| crystal | case | theory | remark | result |
|---|---|---|---|---|
| added nitrogen atom in amorphous TaN | in one cell, at the most stable site, with nearby atoms Ta 2.07, Ta 2.08, Ta 2.10, Ta 2.16, Ta 2.23 Å away, without zero-point energy | r2SCAN meta-GGA | not checked against measurements; a learned potential made the glass | ΔE_sol per atom from N2(g) at the lowest-energy site -2.06 eV |
| added nitrogen atom in amorphous Ta36Si14N50 | in one cell, at the most stable site, with nearby atoms Si 1.74, Si 1.79, Ta 2.16, Ta 2.18 Å away, without zero-point energy | PBEsol on rescaled r²SCAN geometries | not checked against measurements; a cell of the glass isn't fully settled; a learned potential made the glass | ΔE_sol per atom from N2(g) at the lowest-energy site -1.80 eV |
| added fluorine atom in amorphous Ti37Al27C36 | not ZPE-corrected, lowest-energy site of one cell, surrounding Al atoms at 1.77, 1.81 and 2.56 Å | RPBE on rescaled r²SCAN geometries | not checked against measurements; a learned potential made the glass | ΔE_sol per atom from F2(g) at the lowest-energy site -3.65 eV |
| added hydrogen atom in amorphous Pd80Si20 | in one cell, at the most stable site, with nearby atoms Pd 1.75, Pd 1.90, Pd 2.04, Pd 2.19, Pd 2.23 Å away, without zero-point energy | r2SCAN meta-GGA | this method missed its lab check on diffusion barriers; a learned potential made the glass | ΔE_sol per atom from H2(g) at the lowest-energy site -0.11 eV |
| added oxygen atom in amorphous W4N | mean over sampled cells, zero-point vibrations neglected | PBEsol on rescaled r²SCAN geometries | not checked against measurements; the glass itself settled at a site, which makes this unsure; a most stable site has a host atom moved to another place, and a lower one may have been missed; a learned potential made the glass | solution energy E_s per dissolved atom at the energetically preferred site, from O2 gas (spin S = 1) -2.83 eV |
| added chlorine atom in amorphous Ta4N5 | in one cell, at the most stable site, with nearby atoms Ta 2.40, Ta 2.50, N 2.52, Ta 2.52, N 2.69, N 2.72, Ta 2.82, Ta 2.95 Å away, without zero-point energy | RPBE on rescaled r²SCAN geometries | not checked against measurements; a most stable site has a host atom moved to another place, and a lower one may have been missed; a learned potential made the glass | ΔE_sol per atom from Cl2(g) at the lowest-energy site 0.23 eV |
| added oxygen atom in amorphous Ir45Ta55 | one cell, most stable site, distances to neighboring Ta atoms 2.00, 2.04, 2.06 and 2.10 Å, without ZPE correction | PBEsol on rescaled r²SCAN geometries | not checked against measurements; a site's energy may be too low, if the glass itself settled; a learned potential made the glass | solution energy E_s per dissolved atom at the energetically preferred site, from O2 gas (spin S = 1) -3.45 eV |
| added chlorine atom in amorphous Ta2N | mean over sampled cells, zero-point vibrations neglected | PBEsol on rescaled r²SCAN geometries | not checked against measurements; the glass itself settled at a site, which makes this unsure; a most stable site has a host atom moved to another place, and a lower one may have been missed; a cell of the glass isn't fully settled; a learned potential made the glass | ΔE_sol per atom from Cl2(g) at the lowest-energy site -0.89 eV |
| added hydrogen atom in amorphous Ta36Si14N50 | in one cell, at the most stable site, with nearby atoms Si 1.63, Ta 1.89, N 2.46 Å away, without zero-point energy | RPBE on rescaled r²SCAN geometries | not checked against measurements; a cell of the glass isn't fully settled; a learned potential made the glass | ΔE_sol per atom from H2(g) at the lowest-energy site 0.02 eV |
| added hydrogen atom in amorphous Ru50Ta50 | one cell, most stable site, distances to neighboring Ta atoms 1.95, 1.97, 1.98 and 2.08 Å, without ZPE correction | PBEsol on rescaled r²SCAN geometries | the same calculation in r2SCAN missed its lab check on diffusion barriers; a learned potential made the glass | ΔE_sol per atom from H2(g) at the lowest-energy site -0.58 eV |
| an extra N atom in amorphous WN | in one cell, at the most stable site, with nearby atoms W 2.00, W 2.05, W 2.06, W 2.15 Å away, without zero-point energy | r2SCAN meta-GGA | not checked against measurements; a learned potential made the glass | ΔE_sol per atom from N2(g) at the lowest-energy site -0.57 eV |
| added carbon atom in amorphous Ti42Si8N50 | in one cell, at the most stable site, with nearby atoms Si 1.84, Si 1.91, Ti 2.16, Ti 2.28, Ti 2.31, Ti 2.39 Å away, without zero-point energy | RPBE on rescaled r²SCAN geometries | not checked against measurements; a learned potential made the glass | solution energy at the most stable site (per atom, from diamond) -1.01 eV |
| added oxygen atom in amorphous WSi2 | mean over sampled cells, zero-point vibrations neglected | RPBE on rescaled r²SCAN geometries | not checked against measurements; the glass itself settled at a site, which makes this unsure; a learned potential made the glass | solution energy E_s per dissolved atom at the energetically preferred site, from O2 gas (spin S = 1) -2.40 eV |
| an extra Cl atom in amorphous Ti35Si22N43 | in one cell, at the most stable site, with nearby atoms Ti 2.51, Ti 2.56, Ti 2.70, Ti 3.05, Ti 3.09 Å away, without zero-point energy | r2SCAN meta-GGA | not checked against measurements; the glass itself settled at a site, which makes this unsure; a most stable site has a host atom moved to another place, and a lower one may have been missed; a learned potential made the glass | ΔE_sol per atom from Cl2(g) at the lowest-energy site -2.83 eV |
| added hydrogen atom in amorphous Ta50N32O18 | mean over sampled cells, zero-point vibrations neglected | RPBE on rescaled r²SCAN geometries | not checked against measurements; a learned potential made the glass | ΔE_sol per atom from H2(g) at the lowest-energy site -0.36 eV |
| added oxygen atom in amorphous Ta50Si20N30 | mean over sampled cells, zero-point vibrations neglected | r2SCAN meta-GGA | not checked against measurements; the glass itself settled at a site, which makes this unsure; a learned potential made the glass | solution energy E_s per dissolved atom at the energetically preferred site, from O2 gas (spin S = 1) -3.47 eV |
| added nitrogen atom in amorphous Ta4N5 | one cell, most stable site, distances to neighboring Ta atoms 1.98, 1.99, 2.05 and 2.07 Å, without ZPE correction | RPBE on rescaled r²SCAN geometries | not checked against measurements; a learned potential made the glass | ΔE_sol per atom from N2(g) at the lowest-energy site -1.20 eV |
| an extra N atom in amorphous TiSi | mean over cells, without zero-point energy | r2SCAN meta-GGA | not checked against measurements; a site's energy may be too low, if the glass itself settled; a learned potential made the glass | ΔE_sol per atom from N2(g) at the lowest-energy site -2.24 eV |
| added hydrogen atom in amorphous Mo2C | in one cell, at the most stable site, with nearby atoms Mo 1.97, Mo 2.01, Mo 2.07, Mo 2.07, Mo 2.08, Mo 2.14 Å away, without zero-point energy | r2SCAN meta-GGA | not checked against measurements; a learned potential made the glass | ΔE_sol per atom from H2(g) at the lowest-energy site -0.17 eV |
| added hydrogen atom in amorphous Ti37Al27C36 | mean over sampled cells, zero-point vibrations neglected | RPBE on rescaled r²SCAN geometries | not checked against measurements; a learned potential made the glass | ΔE_sol per atom from H2(g) at the lowest-energy site -0.26 eV |
| added fluorine atom in amorphous Ti35Al15N50 | mean over sampled cells, zero-point vibrations neglected | PBEsol on rescaled r²SCAN geometries | not checked against measurements; a most stable site has a host atom moved to another place, and a lower one may have been missed; a learned potential made the glass | ΔE_sol per atom from F2(g) at the lowest-energy site -4.66 eV |
| added chlorine atom in amorphous WN | mean over sampled cells, zero-point vibrations neglected | RPBE on rescaled r²SCAN geometries | not checked against measurements; a most stable site has a host atom moved to another place, and a lower one may have been missed; the glass itself settled at a site, which makes this unsure; a learned potential made the glass | ΔE_sol per atom from Cl2(g) at the lowest-energy site 0.43 eV |
| added hydrogen atom in amorphous Ta4N5 | in one cell, at the most stable site, with nearby atoms Ta 1.89, Ta 1.89, Ta 2.02, N 2.12 Å away, without zero-point energy | PBEsol on rescaled r²SCAN geometries | not checked against measurements; a learned potential made the glass | ΔE_sol per atom from H2(g) at the lowest-energy site -0.60 eV |
| added nitrogen atom in amorphous Ru50Ta50 | in one cell, at the most stable site, with nearby atoms Ta 2.03, Ta 2.07, Ta 2.15, Ta 2.22, Ta 2.22 Å away, without zero-point energy | PBEsol on rescaled r²SCAN geometries | not checked against measurements; a learned potential made the glass | ΔE_sol per atom from N2(g) at the lowest-energy site -2.07 eV |